First-principles data

We ran PBEsol on HSE06 geometries on Zr on Y's site next to a vacancy of O in cubic Y2O3 in Ia-3 (charge 0, spin 1/2, on the Y site with 6 O at a mean 2.28 Å, about C1 symmetry, nucleus: Y with 5 O at 2.26 to 2.32 Å, 3.75 Å from the atom with the most spin) (remark: the isotropic part lacks core polarization) and found that its ⁸⁹Y isotropic hyperfine coupling constant is -56.4 MHz and its A_dip(⁸⁹Y) (A∥ = A_iso + 2A_dip) is -2.92 MHz.